Calculated properties

gaseous Pd(iPrCp)2
functional: ωB97M-V//PBE0-D3(BJ)
remark: a ground state's spin is unsure
energy of the singlet relative to the triplet: 2.9 kJ/mol

WCl5 adsorbed on hydroxylated monoclinic HfO2(-111), with 2.3 terminal OH, 2.3 bridging OH and 2.3 H2O per nm², 0.76 intact molecules per nm²
functional: HSE06-D3//r2SCAN+rVV10
remark: not checked against measurements; a bond of the surface opens
adsorption energy (negative if bound): -3.59 eV

methyl-terminated amorphous SiO2 with residual OH (2.8 Si-CH3 and 1.4 OH per nm²), a model of SiOCH, bis(ethylcyclopentadienyl)ruthenium adsorbed on a full inhibitor layer of (diethylamino)trimethylsilane (bound by SiMe3(NEt2) + H* → SiC3H9* + C4H11N; 0.7 per nm²), 1.45 nm² of surface per supercell
functional: transition-state theory on r2SCAN+rVV10
remark: not checked against measurements; one patch of a glass that a learned potential made; the slab may have a lower form; with estimated vibrations
Arrhenius activation energy of molecular desorption (250 °C): 0.64 eV
log10 of the prefactor of molecular desorption in s⁻¹ (250 °C): 18.2
log10 of the rate constant of molecular desorption in s⁻¹ (150 °C): 10.5
log10 of the rate constant of molecular desorption in s⁻¹ (250 °C): 12.0
log10 of the rate constant of molecular desorption in s⁻¹ (350 °C): 13.0

electron-impact ion-pair formation from gas-phase Ga(SiH3) giving Ga⁺ + SiH3⁻
functional: ωB97M-V//ωB97X-D3(BJ)
remark: not checked against measurements
thermochemical threshold energy at 0 K: 6.73 eV